{"compound": "(10-10)-oriented La3 Ni1 Pd2 Sn3 surface", "space_group": "P-62m", "system": "d_slab = 6.6 Å", "method": "r²SCAN", "E_vac − EF [eV]": 2.6}